First-principles data

Within RPBE, substitutional Ni on the Al site at the Σ3 (112)[1$\bar{1}$0] symmetric tilt grain boundary of CsCl-type IrAl (one impurity atom per 0.88 nm²) (remark: not checked against measurements) is found to have a segregation energy at the most stable site, relative to a substitutional site in bulk IrAl (negative = favorable segregation) of -0.34 eV.